Simulation summary

Task: estimate the HSE06+D3 result for CuHgTeI (space group Pmma).
Answer: formation energy from the elements -0.21 eV/atom

Q: What does r²SCAN+rVV10 give for N$_{3}$SO$_{2}$F (space group Cc, no. 9)?
A: The formation energy from the elements is -0.50 eV/atom.

Task: estimate the r²SCAN+rVV10 result for CaHgC$_{4}$ (space group P6/mmm, no. 191).
Answer: formation energy from the elements -0.19 eV/atom

Task: estimate the r²SCAN+rVV10 result for HgBe$_{7}$Te$_{8}$ (space group Pm, no. 6).
Answer: formation energy from the elements -0.38 eV/atom

Task: estimate the r²SCAN+rVV10 result for AlTi$_{2}$Se$_{4}$ (space group Fd$\bar{3}$m, no. 227).
Answer: formation energy from the elements -1.20 eV/atom

Q: What does r2SCAN meta-GGA give for BeV2O6 (space group I41/acd)?
A: The formation energy from the elements is -2.58 eV/atom.

Q: What does r²SCAN+rVV10 give for CsSc$_{16}$Hf$_{6}$Te$_{36}$ (space group R3, no. 146)?
A: The formation energy from the elements is -1.26 eV/atom.

Q: What does r2SCAN meta-GGA give for Cu$_{12}$Ga$_{3}$Al (space group Im$\bar{3}$m, no. 229)?
A: The formation energy from the elements is -0.12 eV/atom.

Task: estimate the r2SCAN meta-GGA result for CoPt$_{3}$ (space group R$\bar{3}$m, no. 166).
Answer: formation energy from the elements -0.08 eV/atom

Task: estimate the r2SCAN meta-GGA result for MnOs (space group Pm-3m).
Answer: formation energy from the elements -0.05 eV/atom

Task: estimate the r2SCAN meta-GGA result for W2OsRh3 (space group P2/c).
Answer: formation energy from the elements -0.18 eV/atom

Task: estimate the r2SCAN meta-GGA result for AlAsO$_{4}$ (space group C222$_{1}$, no. 20).
Answer: formation energy from the elements -2.16 eV/atom
In experiments on AlAsO4 (P3121), the formation enthalpy is -1431.1 kJ/mol (298.15 K).

Task: estimate the r²SCAN+rVV10 result for GaZrTe$_{3}$ (space group R$\bar{3}$, no. 148).
Answer: formation energy from the elements -0.71 eV/atom

Task: estimate the r2SCAN meta-GGA result for pyrochlore Tl$_{2}$Rh$_{2}$O$_{7}$.
Answer: formation energy from the elements -0.90 eV/atom

Q: What does r2SCAN meta-GGA give for Ni$_{2}$Ir$_{3}$Zn$_{3}$ (space group Amm2, no. 38)?
A: The formation energy from the elements is -0.05 eV/atom.

Q: What does DFT (PBEsol) give for Hf6Ta3Sn4C6 (space group P-3m1)?
A: The formation energy from the elements is -0.75 eV/atom.

Q: What does r²SCAN+U+rVV10 give for GeV$_{2}$F$_{12}$ (space group R$\bar{3}$, no. 148)?
A: The formation energy from the elements is -2.81 eV/atom.

Q: What does r2SCAN meta-GGA give for YMg$_{5}$Zn$_{14}$O(OH)$_{20}$F$_{19}$ (space group P1, no. 1)?
A: The formation energy from the elements is -2.06 eV/atom.

Q: What does r2SCAN meta-GGA give for Co2ZnGe2 (space group P-3m1)?
A: The formation energy from the elements is -0.01 eV/atom.

Task: estimate the r²SCAN+rVV10 result for Ga5B3P8 (space group P-4).
Answer: formation energy from the elements -0.38 eV/atom

Task: estimate the r²SCAN+rVV10 result for MgHg4SeS4 (space group P21).
Answer: formation energy from the elements -0.48 eV/atom

Task: estimate the r²SCAN+rVV10 result for CsK$_{2}$Sc$_{9}$Te$_{12}$ (space group P$\bar{3}$m1, no. 164).
Answer: formation energy from the elements -1.43 eV/atom

Task: estimate the r2SCAN meta-GGA result for BaZnS$_{2}$ (space group Pnma, no. 62).
Answer: formation energy from the elements -1.69 eV/atom

Q: What does r2SCAN meta-GGA give for Ta$_{14}$TlGa$_{3}$SnC$_{10}$ (space group P3m1, no. 156)?
A: The formation energy from the elements is -0.58 eV/atom.